With DD-RSH-CAM, we obtain for a hafnium-for-zinc substitution (HfZn) in ordered Mg0.125Zn0.875Se (F-43m) (an ordered alloy, on the 4b site with 4 Se neighbours at a mean 2.47 Å) (remark: a lower state may be missing; spin-orbit coupling matters here, and is left out; less sure for a partly filled d or f shell) a (2+/+) level relative to the valence band maximum of 2.03 eV, a (2+/+) level's depth below the conduction band minimum of 1.17 eV, a (+/0) level relative to the valence band maximum of 3.08 eV and a (+/0) level's depth below the conduction band minimum of 0.12 eV.
With r2SCAN, we obtain for the 11 O atoms (those within 4 Å of the defect) at an O vacancy (charge 0; the missing O was bonded to 4 In; nearest metals In at 2.0 Å, In at 2.2 Å, In at 2.5 Å, In at 2.5 Å and In at 3.4 Å) in amorphous-phase In2O3 (remark: not checked against measurements; a learned potential made the glass; it may ionize in a larger cell) a mean initial-state chemical shift in O 1s binding energy with respect to the same sites in the defect-free host of 0.18 eV.
With optB88-vdW//rev-vdW-DF2, we obtain for the reaction 13/3 Al(CH3)3(g) + ZrF4(g) → ZrAl3(s) + 4/3 AlF3(g) + 13/2 C2H6(g) (remark: this method missed its lab check, putting depositions too far uphill) a reaction energy without zero-point or thermal corrections of -3.96 eV, a ΔG_rxn (200 °C, each gas at 1 bar) of -3.38 eV, a ΔG_rxn (300 °C, each gas at 1 bar) of -3.37 eV and a ΔG_rxn (400 °C, each gas at 1 bar) of -3.33 eV.
With RPBE//r2SCAN+rVV10, we obtain for the etch step *GeF2 + *O + HF(g) + H2O(g) → *GeF2-F + *O-H + H2O(g) (HF splitting its H-F bond over GeF2 and O, with H2O as the proton's relay) on fluorinated rutile GeO2(110) (5.6 nm⁻² terminal F, 5.6 nm⁻² bridging F) (at a site with one Ge that starts bonded to O at 1.84, O at 1.84, O at 1.86, O at 1.86, F at 1.92 and F at 1.92 Å, 1.07 nm² cell) (remark: not checked against measurements; other bonds change too; sensitive to the slab's thickness; the products lie above the transition state; the saddle covers only part of the step) an E_a (from the adsorbed state) of 0.92 eV, a barrier height relative to the separated reactants of 0.57 eV and an overall activation energy (maximum energy rise from any state to any later state, desorption included) of 2.47 eV.
With r2SCAN+rVV10, we obtain for the reaction Si-CH3 + CH3OH → Si-OCH3 + CH4 of one molecule with one Si-CH3 bond in amorphous Si40C44H60 (SiC:H, [H] = 42 at.%) (at one 1.85 Å bond picked for a low transition state, with the attacked Si bonded to 4 C, and the leaving C to 3 H and 1 Si at angles of 105°, 111° and 116° to the bond, with the molecule beside it, before it reacts) (remark: the glass is a bond-switching model) a q_Bader(attacked Si) of 2.77 e, a Bader charge on the leaving C atom of -0.78 e, a Bader charge q of the O from the incoming molecule of -1.20 e and a QTAIM charge of the transferred H atom of 0.61 e.
Calculations on interstitial O near the interface of Hf0.5Zr0.5O2/SiO2 on Si(001) (0.9 Å into the amorphous SiO2 from interface 1, the upper (001) face of Si against SiO2, bonded to 2 Si at charge +1, bonded to 2 Si at charge -2) with HSE06 (remark: one site in one model; its rebonding leaves an atom further out short of a bond; the defect moves or rebonds away from this site) yield a net spin polarization N↑ − N↓ in charge state 0 of 0.00 μ_B, a nearest-neighbor distance of the O atom, to Si, charge state 0 of 1.626 Å, a net atomic charge on the O atom from IAO population analysis, charge state 0 of -0.92 e and a largest atomic Hirshfeld spin population, on Si, charge state 0 of -0.17 μ_B.
Calculations on one CO2 molecule in borosilicate glass with four B to 15 Si (modelled as Si30B8O72) (at one cell's lowest site, centred 2.67 Å from the nearest atom of the undisturbed glass, closest contact O to B 2.75 Å, at rest) with r2SCAN+rVV10 (remark: the glass is a bond-switching model; a lower site may be missing) yield a highest harmonic normal-mode frequency of the gas species with the glass network fixed of 2410 cm^-1, an ω_harm of the guest (2nd highest mode, fixed host) of 1350 cm^-1, a 3rd highest harmonic vibrational wavenumber of the guest in the rigid glass of 640 cm^-1, a 4th highest guest harmonic frequency in the frozen-host approximation of 630 cm^-1, a 5th highest guest harmonic frequency in the frozen-host approximation of 150 cm^-1 and a 6th highest guest harmonic frequency in the frozen-host approximation of 120 cm^-1.
Calculations on a (V_As + 2H) defect near the Al2O3/In0.5Ga0.5As(001) interface with cation termination of the In0.5Ga0.5As (2.0 Å into the In0.5Ga0.5As from interface 1, the upper cation-terminated (001) face of In0.5Ga0.5As against Al2O3) with HSE06 (remark: one site in one model; one charge is only metastable; includes a wider rearrangement of the stack; this method missed its lab check) yield a thermodynamic charge-state transition energy (+1/0) from the valence band top of In0.5Ga0.5As of 0.86 eV, a thermodynamic charge-state transition energy (+1/-1) from the valence band top of In0.5Ga0.5As of 0.69 eV and a thermodynamic charge-state transition energy (0/-1) from the valence band top of In0.5Ga0.5As of 0.53 eV.
Calculations on a Si dangling bond (backed by three C) with added NH2 near the interface of nitrided SiO2 on the polar faces of 4H-SiC (0.7 Å into the 4H-SiC from interface 1, the Si face, (0001), of 4H-SiC against nitrided SiO2) with HSE06 (remark: one site in one model; the site was built around H, so may be tight; a lower structure may be missing; the passivant also bonds to other atoms; its rebonding leaves an atom further out short of a bond; its depth differs with its charge; not checked against measurements) yield an E_b (positive if bound) relative to an isolated NH2 radical at fixed charge +1 of 0.38 eV.
Calculations on Au hopping along the coincidence-site interface of Cu(111) with Si-terminated cubic 3C-SiC(111) (matched at 13:9 surface cells, rotated by 13.9°, SiC strained by -1.4% and -1.4%) with r2SCAN (remark: this method missed its lab check; an idealized interface) yield an Au_Cu–V_Cu pair migration barrier along [-101] of 0.91 eV and an Au_Cu–V_Cu pair migration barrier along [1-21] of 0.91 eV.
With r2SCAN on HSE06 geometries, we obtain for a pair made of a fluorine interstitial defect and the vacancy (F_i–V_Ge) in α-Ge (at the measured lattice, charge 0, spin 1/2, about Cs symmetry, nucleus: Ge with 3 Ge at 2.43 to 2.46 Å and 1 F at 2.80 Å, with the most spin) (remark: sensitive to the k-mesh) a ∫(ρ↑ − ρ↓) dV over the atom's Voronoi cell of 0.464 electrons.
With r2SCAN + transition-state theory, we obtain for interstitial H in amorphous In-Ga oxide (In:Ga = 1:1) (180-atom sample no. 8) (remark: a learned potential made the glass; not checked against measurements) a proton-to-deuteron diffusion coefficient ratio at 100 °C of 2.2, a proton-to-deuteron diffusion coefficient ratio at 200 °C of 1.9 and a proton-to-deuteron diffusion coefficient ratio at 300 °C of 1.8.
Calculations on a freestanding 6-cation-layer (100) slab cleaved from bulk C2/m β-Ga2O3 (indexed on a 12.2 × 3.0 × 5.8 Å cell, 2×1 cell, bare, doped with 1 Sc for Ga per 35 Å² cell, dopants in the second cation layer) with r2SCAN on r2SCAN+rVV10 geometries (remark: the same calculation in r2SCAN+rVV10 missed its lab check) yield a Sc segregation energy relative to the central layer of the film, negative for favorable segregation of -0.063 eV per Sc.
Calculations on the reaction In* + 3 F* + 2 Hdmae(g) → In vacancy + InF(dmae)2(g) + 2 HF(g) (dmae = 2-dimethylaminoethoxide) at a top In atom (originally bonded to 6 F) on (01-12) facet of InF3 (1.17 nm² cell) with r2SCAN+rVV10 (remark: this method missed its lab check on which materials etch) yield an overall reaction energy, normalised to the number of atoms removed of 3.69 eV.
Calculations on the reaction Al(TMEDA)* + 3 F* → Al vacancy + AlF3(TMEDA)(g) (TMEDA = tetramethylethylenediamine) at a top Al atom (originally bonded to 6 F) on α-AlF3(01-12) at its sixfold site (1.92 nm² cell) with RPBE//r2SCAN+rVV10 (remark: not checked against measurements) yield a desorption energy (E_des) of the etch product of 2.26 eV.
With LAK on r2SCAN geometries, we obtain for a Zn atom (neighbours O at 2.03, 2.09, 2.10 and 2.15 Å; H at 1.76 Å; nearest metal Zn at 2.79 Å; 1.76 Å from the defect) at interstitial H (charge -1; as H on metal; nearest metals Zn at 1.8 Å, In at 2.0 Å, In at 3.3 Å, In at 3.3 Å and In at 3.4 Å) in amorphous indium zinc oxide with an atomic In:Zn ratio of 5:1 (remark: such values missed their lab check; a learned potential made the glass; usually not the lowest form at this charge) a ⁶⁷Zn C_Q of 12.4 MHz and an electric field gradient asymmetry parameter of 0.09.
With transition-state theory on PBEsol with r2SCAN+rVV10's prefactor, we obtain for a Cr monomer at a close-packed step on Ag(100) (remark: the same calculation in r2SCAN+rVV10 missed its lab check on barriers; the prefactor is assumed, and may be tenfold off) a rate constant k(25 °C) per path for descent of the step by the exchange mechanism of 83000 s⁻¹, a rate constant k(100 °C) per path for descent of the step by the exchange mechanism of 2.8e+06 s⁻¹, a rate constant k(250 °C) per path for descent of the step by the exchange mechanism of 1.5e+08 s⁻¹ and a rate constant k(400 °C) per path for descent of the step by the exchange mechanism of 1.4e+09 s⁻¹.
With RPBE//rev-vdW-DF2, we obtain for SiH2CH3 adsorbed on Si-terminated MnP-type RhSi(011) (axes b < a < c) precovered with 8.8 CH3 per nm² (1.58 nm² cell) (remark: the same calculation in rev-vdW-DF2 missed its lab check on clean surfaces; the layer rearranges into a lower form than its reference; the search may have missed a lower arrangement of the layer) a formation energy referenced to gas-phase CH4, SiH4 and H2 of 1.33 eV and a change in E_ads with respect to the pristine surface (positive = less strongly bound) of 1.57 eV.
With rev-vdW-DF2, we obtain for the dissociation of MoOCl4* into MoOCl3* and Cl* on the Si-terminated (112) surface of tetragonal MoSi2 precovered with 6.5 Cl atoms/nm² (1.24 nm² cell) (remark: this method missed its lab check on clean surfaces' barriers; the surface itself rearranges; the layer rearranges into a higher form than its reference, and a lower one may exist; an adsorbed state may be short-lived; the saddle has no imaginary mode on a rigid slab; may include a further rebuilding of the surface) an activation barrier relative to the adsorbed reactant of 0.65 eV.
Calculations on Hf on Al's site next to Si on Al's site in wurtzite AlN (P63mc) (charge -1, spin 1/2, about Cs symmetry, nucleus: N with 1 Si at 1.85 Å, 3 Al at 1.86 to 1.93 Å and 1 Hf at 2.93 Å, 2.93 Å from the atom with the most spin) with DD-PBE0 on HSE06 geometries yield an a_iso(¹⁴N) of 2.87 MHz, a dipolar hyperfine coupling T of ¹⁴N (A∥ = A_iso + 2T) of 1.34 MHz, an e²Qq/h (¹⁴N) of 0.74 MHz and a ∫(ρ↑ − ρ↓) dV over the atom's Voronoi cell of 0.042 electrons.
With RPBE//rev-vdW-DF2, we obtain for the reaction Ta((CH3)3CN)* → Ta* + (CH3)3CN* on Al-terminated Al3Ta(110) precovered with 17.2 Al per nm² (1.4 nm² cell) (remark: this method puts whole depositions too far uphill; the surface itself rearranges; the layer rearranges into a higher form than its reference, and a lower one may exist; an adsorbed state may be short-lived) a reaction energy with each species adsorbed separately of 0.31 eV.
Calculations on a pair made of interstitial carbon and a phosphorus-for-carbon substitution (C_i–P_C) in 4H-SiC (on the hexagonal site of C, net spin 1 μB at charge 0 and 0 μB at charge -1) with HISS + one-dimensional multiphonon theory with HSE06 coupling (remark: such values missed their lab check badly, and real capture can be far faster) yield a direct non-radiative multiphonon capture cross-section for electrons at 300 K, defect initially in charge state 0 of 2.4e-16 cm².
Calculations on the surface reaction HCHO_ads → CH2_ads + O_ads on Rh(111) with 3.0 × 10¹⁴ cm⁻² of preadsorbed CH2CHCH2 (1.01 nm² cell) with rev-vdW-DF2 (remark: this method missed its lab check on clean surfaces' barriers) yield an activation barrier relative to the adsorbed reactant of 1.11 eV, an E_a,rev (from separately adsorbed products) of 1.32 eV and a transition-state destabilisation relative to the clean surface, both energies referenced to the gas (positive = less stable) of 0.03 eV.
With PBEsol, we obtain for perovskite-structured LaLuO3 ((111) film at +2% biaxial strain, space group P21/c) (remark: not checked against measurements) a softest optical mode frequency at Γ (20 atoms per cell, LO-TO splitting not included) of 77 cm^-1 and a max. optical phonon freq. at Γ (20-atom cell, no NAC) of 624 cm^-1.
With r2SCAN ΔSCF, we obtain for a Ga atom (neighbours O at 1.82, 1.95 and 1.98 Å; H at 1.56 Å; nearest metal Zn at 3.08 Å; 1.56 Å from the defect) at an O vacancy holding one H (charge -1; as H on metal; the missing O was bonded to 3 Ga; nearest metals Ga at 1.7 Å, Ga at 2.0 Å, Ga at 2.2 Å, Ga at 3.0 Å and Zn at 3.3 Å) in a-InGaZnO4 obtained at a quenching rate of 3 K ps⁻¹ (remark: not checked against measurements; a learned potential made the glass; metals trap two of the electrons, and in HSE06 such forms are almost never as stable as charge +1; without the cell's charged background, about 0.2 eV higher per unit of positive charge) a Ga 2p core-level binding energy shift relative to the Ga average in the defect-free film of -0.36 eV.
With harmonic transition-state theory on optB88-vdW//rev-vdW-DF2, we obtain for RuF5* dissociating into RuF4* and F* on Ru/Si-terminated RuSi (CsCl type) (110) precovered with 3.1 N(CH3)2 per square nanometre (0.97 nm² cell) (remark: the same calculation in rev-vdW-DF2 missed its lab check on clean surfaces' barriers; the saddle has no imaginary mode on a rigid slab; may be too fast, as any rise to the separated fragments isn't counted) a log10 of the reactive sticking coefficient at 300 °C, neglecting site blocking by the layer of 0.0.
Calculations on a pair made of a sulfur-for-arsenic substitution and a magnesium-for-gallium substitution (SAs–MgGa) in zinc-blende GaAs (F-43m) (charge 0, C3v symmetry, atom: the defect's Mg, with 1 S and 3 As as neighbours) with r2SCAN yield a single-atom spring constant k_max along the stiffest direction with all other atoms clamped of 7.35 eV/Å², an on-site IFC (intermediate axis, other atoms fixed) of 7.35 eV/Å² and a self-force constant along the softest principal axis with the rest of the lattice frozen of 6.60 eV/Å².
Calculations on Ni_ads on free-standing monolayer penta-PdS2 with HSE06 (remark: such sites, shapes and spins missed their lab check) yield a net spin polarization N_↑ − N_↓ in the +1 charge state of 1 μ_B, a nearest-neighbour Ni–S distance in charge state +1 of 2.35 Å, an out-of-plane height of Ni above the monolayer's outer atomic plane in the +1 charge state of 0.86 Å, a q_Bader(Ni), charge state +1 of 0.59 e, a net spin polarization N_↑ − N_↓ in the 0 charge state of 2 μ_B and a nearest-neighbour Ni–S distance in charge state 0 of 2.09 Å.
Calculations on the band of the bend of OH bonded to three Al (the higher in wavenumber of 2 such; one mode per cell) at the reacting site after the step O-SiMe3* + AlMe3 → O-AlMe2* + SiMe4 (earlier: SiMe3(NMe2) binds at O-H and loses NMe2 as HNMe2) on hydroxylated α-Al2O3(0001), with 15.3 bridging OH per nm² (1.4 nm² cell) with rev-vdW-DF2 (remark: such values missed their lab check in r2SCAN+rVV10; the product may have lower forms) yield a wave number (harmonic) of 1240 cm^-1.
With r2SCAN with a full core hole, we obtain for an O atom (neighbours Ga at 1.88 Å (which has 4 O), Ga at 2.00 Å (4 O), Zn at 2.12 Å (5 O), In at 2.29 Å (5 O)) in amorphous 1:3:2 indium-gallium-zinc oxide (defect-free, quenched sample 6, 1 eV broadening, energy scale calibrated to ZnO's measured peak) (remark: such values missed their lab check; a learned potential made the glass) an O K-edge onset energy (σ = 0.25 Mb) of 532.56 eV, a centroid energy of the O K-edge absorption spectrum between 528 and 548 eV of 538.34 eV, a position of the 1st of 2 absorption peaks at the O K edge of 536.3 eV and an O K-edge photoabsorption peak location (no. 2 of 2) of 539.0 eV.
With r2SCAN with half a core hole, we obtain for an O atom (of a hydroxyl; neighbours Ga at 1.89 Å (which has 5 O), In at 2.10 Å (6 O), Zn at 2.27 Å (5 O); H at 0.990 Å; 0.99 Å from the defect) at interstitial H (charge +1; as a hydroxyl; nearest metals Ga at 2.4 Å, Ga at 2.5 Å, Ga at 2.6 Å, In at 2.8 Å and Zn at 2.8 Å) in amorphous 2:3:1 indium-gallium-zinc oxide (remark: such values missed their lab check; a learned potential made the glass) an oxygen K-edge absorption threshold shift ΔE relative to the same atom in the absence of the defect of 1.47 eV and an E_centroid(with defect) − E_centroid(without defect) for the same atom's O K-edge absorption of 1.35 eV.
Calculations on Al on Zr's site next to Ta on Hf's site in HfZrO4 (Pc) (an ordered alloy, in its lowest form at each charge) with DD-r2SCAN (remark: not checked against measurements) yield a V_rel (q = -2, E_F = VBM) of 1.2 Å^3, a ΔV_rel (q = -2, E_F = E_C) of -3.1 Å^3, a linear strain dependence of the formation energy under in-plane biaxial tension on (001), defect charge -2, Fermi level pinned at the valence band edge of -18 meV/% and a rate of change of formation energy with axial tensile strain, stress applied along [100] only, charge -2, electron chemical potential at the valence band maximum of 7 meV/%.